Simulation summary

When Ti₂K₂O₅ (space group C2/m, No. 12) is calculated with r2SCAN+rVV10, the calculated density is 3.05 g/cm^3, the ΔE vs. competing phases is 12 meV per atom and the E_coh per atom is 5.83 eV/atom.
We ran G₀W₀@r2SCAN (with r2SCAN's spin-orbit coupling added) on IrCaBaH₅ (space group P4/nmm, No. 129) and found that its minimum vertical band gap from one-shot GW with spin-orbit coupling is 1.37 eV and its computed difference between the direct and fundamental band gaps (G0W0+SOC) is 0.10 eV.
We ran r2SCAN+U on V₂CrO₅ (space group Cmc2₁, No. 36) and found that its largest local moment is 2.40 μB, its saturation magnetization is 0.79 T and its magnetic energy difference ΔE = E_other − EFM (lowest-energy other order) is 14.4 meV per magnetic atom.
We ran r2SCAN meta-GGA on rock salt YN and found that its calculated density is 5.82 g/cm^3, its ΔE vs. competing phases is -334 meV per atom and its E_coh per atom is 6.41 eV/atom. In experiments on it, the density is 5.9 g/cm³ and the cohesive energy is 1197 kJ/mol, or 6.203 eV per atom (heats of formation).
We ran a learned potential, on a structure that the potential relaxed and DFT didn't on MnBaS₂ (space group Cc, No. 9) and found that its equilibrium volume V0 from ML force field relaxation only (no DFT relaxation) is 25.20 Å3/atom, its formation energy from a machine-learning potential on its own relaxed structure without DFT relaxation is -1.680 eV/atom and its ML-potential decomposition energy (negative if stable, structure relaxed by the potential and not by DFT) is 135 meV per atom.
We ran r2SCAN meta-GGA on Zn₅V₄ (space group I4/mmm, No. 139) and found that its largest local moment is 0.83 μB, its saturation magnetization is 0.00 T, its absolute value of the spin polarization at EF is 0.0 % and its magnetic energy difference ΔE = E_other − EFM (lowest-energy other order) is -5 meV per magnetic atom.
We ran GGA-PBE on Mn₂CsCl₆ (space group Fd3̄m, No. 227) and found that its net spin moment is 1.0 μB per atom.
We ran GGA-PBE on AlInO₃ (space group Pnma, No. 62) and found that its ΔEf is -2.2 eV/atom.
When KLiZnCl4 (space group I222) is calculated with r2SCANh, the computed minimum direct band gap is 6.31 eV, the calculated density is 2.29 g/cm^3 and the ΔE vs. competing phases is 3 meV per atom.
We ran HSE06 hybrid DFT on TlSrBr3 (space group Pnma) and found that its computed minimum direct band gap is 3.96 eV.
We ran r2SCAN meta-GGA on ZrSe (space group P63/mmc) and found that its calculated density is 7.07 g/cm^3, its ΔE vs. competing phases is 104 meV per atom, its E_coh per atom is 5.56 eV/atom and its DOS at EF is 0.36 per eV per atom.
When TaYSr₂O₆ (space group I4/m, No. 87) is calculated with r2SCANh, the ΔEf is -3.5 eV/atom.
When ordered Rb₀.₅Na₀.₅NiF₃ (space group Amm2, No. 38) is calculated with r2SCAN+rVV10, the computed bandgap is 3.3 eV.
When AlMn₃TlO₈ (space group R3̄m, No. 166) is calculated with HSE06 hybrid DFT, the computed bandgap is 3.0 eV.
We ran r2SCAN+rVV10 on Zr₆CI₁₂ (space group R3̄, No. 148) and found that its calculated density is 5.60 g/cm^3, its ΔE vs. competing phases is -4 meV per atom and its E_coh per atom is 4.32 eV/atom.
We ran r2SCAN+U+rVV10 on Ca2Fe5O10 (space group C2/m) and found that its calculated density is 4.11 g/cm^3 and its ΔE vs. competing phases is 90 meV per atom.
We ran r2SCAN+rVV10 on CoRbGe₂O₆ (space group Cmcm, No. 63) and found that its calculated density is 4.57 g/cm^3, its ΔE vs. competing phases is 8 meV per atom and its E_coh per atom is 4.93 eV/atom.
When Hg₂AuI (space group P6/mmm, No. 191) is calculated with r2SCAN meta-GGA, the ΔEf is 0.0 eV/atom.
When AgHgI3 (space group Cc) is calculated with r2SCAN+rVV10, the calculated density is 6.11 g/cm^3, the ΔE vs. competing phases is 9 meV per atom and the E_coh per atom is 1.95 eV/atom.
When SnMgLi₂Se₄ (space group P2/m, No. 10) is calculated with HSE06 hybrid DFT, the computed bandgap is 0.7 eV. As measured, SnMgLi2Se4 (orthorhombic) has a band gap of 2.62 eV.
When GdMg4Cu2Au2 (space group I4/mmm) is calculated with r2SCAN meta-GGA, the volume per atom is 18 Å3/atom.
We ran r2SCAN meta-GGA on BaAgF₄ (space group Cmc2₁, No. 36) and found that its computed minimum direct band gap is 1.00 eV.
When NiNa₂F₄ (space group Cm, No. 8) is calculated with r2SCAN+rVV10, the volume per atom is 13 Å3/atom.
When ZnSi(OH)6 (space group R3) is calculated with r2SCAN+rVV10, the volume per atom is 7 Å3/atom.